compound; case; functional; remark; result
[RuO(O₂)(OH)₂(H₂O)] (solvent: water); "trigonal bipyramidal, triplet, ligand bound by 1 O; ligand, in any protonation state: peroxide"; B3LYP-D4/C-PCM with no outer waters; a ligand is largely a radical, so the oxidation state is only formal; "Ru–O bond distance to the ligand 2.017 Å; Ru–oxo bond length 1.688 Å; Ru–OH bond length 1.872 Å; Ru–OH2 bond length 2.166 Å"
clean (111) surface of platinum in comparison with amorphous SiO₂ bearing 4.1 OH per square nanometer; initial uptake of tricarbonyl(trimethylenemethane)ruthenium with no inhibitor, precursor supplied at 10 Pa; transition-state theory on r2SCAN+rVV10 (no better than guessing on published processes); "this method missed its lab check on sticking probabilities; first steps on ideal surfaces, not a film's selectivity; one patch of a glass that a learned potential made; the reference surface relaxed to a lower form; the slab has a lower form; this approach missed its lab check on selectivity; uptake on Pt(111) may be too high"; base-10 logarithm of the uptake rate on Pt(111) relative to SiO₂ at 150 °C 7.6
Si₀.₇₅Ge₀.₂₅ (001) 2x1, clean, fully strained to Si, in-plane strain −1.0%; "reaction SiH3CH3(g) → SiH2CH3* + H* (dissociative adsorption; SiH2CH3 goes to the Ge atom and H to the Si atom) at the two atoms of one dimer (bare Si and bare Ge), surface cell area 2.36 nm²"; RPBE//r2SCAN+rVV10; "not checked against measurements; one random arrangement of the alloy"; "precursor-state adsorption energy before reaction (negative = bound) 0.07 eV; E(product) − E(separated reactants) -1.20 eV"
amorphous In-Ga oxide (In:Ga = 2:1); "O atom (bonded to 2 In and 1 Ga; 2.92 Å from the defect) at an O vacancy holding one H (charge +1; as H on metal; the missing O was bonded to 2 In and 1 Ga; nearest metals In at 1.9 Å, In at 2.1 Å, Ga at 2.6 Å, Ga at 3.1 Å and Ga at 3.3 Å)"; HSE06 on r2SCAN geometries; "such values missed their lab check; a learned potential made the glass"; ¹⁷O C_Q 5.65 MHz
SnO₂(110) (rutile, clean surface); Cl atom (bonded to Sn of the surface) of the adsorbed product of the step MoO2Cl2 → MoO2Cl* + Cl*, θ = 0.78 nm⁻²; HSE06 ΔSCF on r2SCAN+rVV10 geometries; "not checked against measurements; the product may have lower forms"; Cl 2p3/2 binding energy minus that of Cl bonded to Mo in gaseous MoO₂Cl₂ -2.33 eV
the reaction Hhfac* → hfac* + H* on Rh(211); Hhfac: hexafluoroacetylacetone (enol), hfac: hexafluoroacetylacetonate; RPBE//rev-vdW-DF2; not checked against measurements; ΔE of reaction with adsorbates at infinite separation 0.23 eV
O-O dimer formed by self-trapped holes (peroxide, defect charge +2) in an amorphous oxide with cation ratio In:Ga:Zn = 5:1:3; at most a few Å from an O site at E_VBM, starting coordination 3 × Zn (r = 1.90, 1.94, 1.95 Å) + 1 × In (r = 2.64 Å); HISS; "a learned potential made the glass; not checked against measurements, and a related check on crystals missed; one site in one model"; "transition level (+2/0) below E_c 1.55 eV; transition level (+2/0) above E_v 1.53 eV"
the gas-phase protolysis InF3 + CH3OH → In(CH3O)F2 + HF; -; collision-limit rate theory on CCSD(T)//ωB97X-D3(BJ); "the same calculation in ωB97M-V missed its lab check on rates; no saddle was found, and the real rate may be far lower"; "log10 of the upper-bound bimolecular rate constant in cm³/(molecule·s) at 100 °C (high-pressure limit) -11.7; log10 of the upper-bound bimolecular rate constant in cm³/(molecule·s) at 200 °C (high-pressure limit) -11.2; log10 of the upper-bound bimolecular rate constant in cm³/(molecule·s) at 300 °C (high-pressure limit) -10.9; log10 of the upper-bound bimolecular rate constant in cm³/(molecule·s) at 400 °C (high-pressure limit) -10.6"
H_i in a-In-Ga-O (In:Ga = 1:2); site mean; HSE06 + transition-state theory with r2SCAN prefactors; "a learned potential made the glass; not checked against measurements"; "log10 of the intersite proton jump rate in Hz at 100 °C, lowest-barrier hop between O sites, charge state +1 3.8; log10 of the intersite proton jump rate in Hz at 250 °C, lowest-barrier hop between O sites, charge state +1 6.1; log10 of the intersite proton jump rate in Hz at 400 °C, lowest-barrier hop between O sites, charge state +1 7.6"
the reaction CH3CHCO* → CH2CHCO* + H* on Co(0001); -; RPBE//rev-vdW-DF2; -; "activation barrier relative to the adsorbed reactant 0.79 eV; energy of the activated complex relative to the reactant in the gas phase 0.39 eV"
Ir/Ir via interface, fcc (111) on both sides, with 15.6 O atoms/nm² at the interface; order bottom → top, close-packed rows parallel, leads in twin relation; LAK + Landauer transport; "the same calculation in r2SCAN missed its lab check on sharp joins of pure metals; an idealized interface; a lower structure may exist"; "resistance-area product 0.881 fΩ m²; mean reflection coefficient for electrons 62.1 %; areal Landauer conductance 0.7052 ×10¹⁵ S/m²"
a free-standing (-101) film of 8 cation layers cut from monoclinic (P21/c) Hf0.5Zr0.5O2; Hf and Zr in alternate planes, at +3% biaxial strain, bare; r2SCAN+rVV10; not checked against measurements; "σ_11 for bulk material strained to match the film (axis 1 along the 5.37 Å in-plane cell edge, tension positive) 11.93 GPa; bulk in-plane stress normal to the 5.37 Å cell axis at the film's strain (negative if compressive) 10.41 GPa; abs(σ_xy) of the bulk at equal strain (x ∥ 5.37 Å cell edge, xy = film plane) 0.02 GPa; surface stress f_xx (x along the 5.37 Å cell edge, tensile > 0) -4.70 N/m; τ_⊥ (surface stress normal to the 5.37 Å cell edge, tension positive) 1.33 N/m; shear surface stress abs(f_12) (axis 1 along the 5.37 Å lattice vector) 0.02 N/m"